Calculated properties

Within PET-MAD-S 1.6 (machine-learned potential), ordered Ta$_{2.5}$Nb$_{0.5}$Cd$_2$ [Cmmm] is found to have a Voigt–Reuss–Hill shear modulus of 52.81 GPa, a Young's modulus (Voigt–Reuss–Hill average) of 138.2 GPa, a highest phonon frequency at q = 0 for the cell used in the calculation of 218.1 cm⁻¹, a mixing energy relative to Ta$_3$Cd$_2$ and Nb$_3$Cd$_2$ in the I4/mmm structure of -1.572 meV per atom, a ν$_H$ of 0.308 and an isotropic aggregate V$_P$ of 3.888 km s⁻¹.